First-principles data

When inverse Heusler NiFe$_{2}$Si is calculated with DFT (r2SCAN) (remark: without LO-TO splitting), the ω$_{max}$(Γ) is 326 1/cm.
We ran DFT (PBEsol) on rhombohedral TaKO$_{3}$ (R$\bar{3}$) (remark: without LO-TO splitting) and found that its ω$_{max}$(Γ) is 776 1/cm. Experiment gives TaKO3 (phase not stated) a highest zone-centre phonon of 830 cm⁻¹ (80 K, LO4 mode, differential Raman).